First-principles data

monoclinic Co1 O5 Sr1 Te1 in C2/c, (010) slab, 9.4 Å thick film by DFT (r2SCAN) => largest spin moment on one atom 2.532 μB
hexagonal As1 Ge2 Pd6 in P$\bar{6}$2m, (10$\bar{1}$0) slab, 11.9 Å thick film by DFT (PBEsol) => surface energy 1.52 J/m²
rhombohedral Br3 Rh1 Te6 in R$\bar{3}$c, I incorporated on the Br sublattice (I$_{\mathrm{Br}}$), sublattice concentration 1/12 by DFT-LDA (remark: doubtful: it includes the strain energy of another functional's geometry) => substitution energy 0.26 eV
Ga2TeS, sheet by N12 => ionization potential 5.27 eV
monoclinic Ba-Pb-Bi compound Ba$_{4}$Pb$_{2}$Bi$_{5}$ in P2/m by PET-OMat-S (machine-learned potential) => energy of formation -0.63 eV per atom
trigonal hafnium molybdenum arsenide (HfMoAs) in P31m, neutral O in an interstitial position (O$_{\mathrm{i}}$), 27-atom cell, μ$_{i}$ = μ$_{i}$(pure element) by DFT (PBEsol) => defect formation energy -1.58 eV
tetragonal francium lutetium fluoride (Fr$_{3}$LuF$_{6}$) in I4/m, neutral vacancy on the Fr sublattice (V$_{\mathrm{Fr}}$) (6-fold site), calculated in a cell of 30 atoms by DFT (r2SCAN) => net spin moment of the cell 1 μB, largest spin moment on one atom 0.127 μB
K2NaCuF6 in Fm-3m by hybrid DFT (HSE06) => computed widest gap near the Fermi level 4.815 eV, computed gap between filled and empty levels 3.917 eV, largest spin moment on one atom 1.217 μB